According to CCSD(T)//ωB97X-D3(BJ), the gas-phase dissociative electron attachment e⁻ + ZnEt(OEt) → Zn(OEt) + C2H5⁻ (remark: not checked against measurements) has an Eth (thermochemical, 0 K) of 3.30 eV.

At the optB86b-vdW on r²SCAN geometries level, Li on the Co site in CoSi2 (cobalt disilicide) (No. 225) (remark: not checked against measurements) shows a solution energy of Li relative to bulk Li and bulk Co of 2.32 eV.